DFT results

ordered Hf0.25Zr0.75O2 in I-42m, No. 121; TPSS; median optical transition energy 8.248 eV
Mg2ZnCdO4 in C2/m; r2SCAN meta-GGA; median optical transition energy 9.480 eV
Mg2La3YO8 in Amm2; TASK; median optical transition energy 9.801 eV
lead magnesium tungstate in P21/c, No. 14; r2SCAN meta-GGA; median optical transition energy 6.008 eV
BeMg2SeTe2 in Imm2, -2.4% biaxial strain in the (010) plane; DFT (PBEsol); median optical transition energy 5.148 eV; elastic strain energy 7.355 meV atom⁻¹; mean in-plane stress σ∥ (positive = tensile) -1.797 GPa
ordered Ga0.5Al0.5Se in P-6m2, No. 187, (0001)-plane biaxial strain: -3%; HSE06+BSE; median optical transition energy 5.191 eV
YNaSSe in R3m, No. 160, sheared by +4.5% between the [0001] and [1-100] axes; MGGAC; median optical transition energy 6.982 eV
perovskite BiSrO3, (010)-plane biaxial strain: +1.5%; mBJ; median optical transition energy 4.223 eV
Ba2TiGeO6 in P4/mmm; MS1; median optical transition energy 7.834 eV
C2N2Te in Cmce; rVV10; median optical transition energy 6.574 eV
Sr2CdPBi in Cmc21; DFT (PBEsol); median optical transition energy 2.907 eV
cubic germanium monotelluride in Fm-3m, No. 225; HSE06 hybrid DFT; median optical transition energy 1.597 eV
hafnium tin platinum sulfide HfSn2PtS8 in P3m1, No. 156, +3.6% (0001) biaxial strain, out-of-plane dimension fixed; TM; median optical transition energy 4.183 eV
wurtzite-derived beta-copper gallium oxide, uniaxial strain ∥ [001]: -2.4%; mBEEF; median optical transition energy 4.803 eV
epsilon-Bi2O3 in Pccn, +1% uniaxial strain along [100]; r2SCAN meta-GGA; median optical transition energy 6.364 eV
AlGa2B2N5 in Imm2, No. 44; TM; median optical transition energy 8.951 eV
magnesium gallium telluride MgGa2Te4 in Aem2, No. 39; HSE12; median optical transition energy 5.231 eV
potassium lead bromide K2PbBr6 in I4/m, No. 87; r2SCAN meta-GGA; median optical transition energy 6.081 eV
Hg3BeTeS3 in Amm2, No. 38; DFT (PBEsol); median optical transition energy 3.301 eV
cadmium metaniobate in C2/m, No. 12; TASK; median optical transition energy 8.526 eV
Ba3As2S8 in P-3m1, No. 164; r2SCAN meta-GGA; median optical transition energy 6.506 eV
calcium magnesium tungstate in P21/c, No. 14; DD-RSH-CAM; median optical transition energy 11.18 eV
C6H12N2O4 in P-1, No. 2; rVV10; median optical transition energy 10.80 eV
barium titanium tin oxide BaTi2SnO6 in P4/mmm, No. 123; r2SCAN meta-GGA; median optical transition energy 5.597 eV
tetrachlorosilane in I-43m, No. 217, under 1.5 GPa; DFT-LDA; median optical transition energy 9.733 eV; hole effective mass mh* harmonically averaged over directions 1.680 m_e
calcium zirconium lead oxide CaZrPb2O6 in F-43m, No. 216; HSE06+BSE; median optical transition energy 6.317 eV
magnesium lanthanum lead oxide MgLa2PbO6 in R-3, No. 148; DFT (PBEsol); median optical transition energy 7.332 eV
ordered Si0.5Ge0.5 in P-4m2, No. 115; HSE06+BSE; median optical transition energy 3.838 eV
ordered ZnS0.625Se0.25Te0.125 in P3m1, No. 156, +1.5% (0001) biaxial strain, out-of-plane dimension fixed; DFT (PBEsol); median optical transition energy 5.386 eV; elastic strain energy 4.032 meV atom⁻¹; mean in-plane stress σ∥ (positive = tensile) 2.352 GPa
K2Hf2O5 in C2/m; r2SCAN meta-GGA (remark: doubtful: two programs disagree under PBEsol); median optical transition energy 9.655 eV
β-gallium(II) selenide, uniaxial strain ∥ [0001]: +1%; r2SCAN+D3(BJ); median optical transition energy 5.121 eV; elastic strain energy 0.148 meV atom⁻¹; σ_uniaxial (tensile > 0) 0.303 GPa
magnesium telluride in F-43m, No. 216, under uniaxial strain of -4.5% in the [111] direction, other dimensions fixed; TASK; median optical transition energy 7.242 eV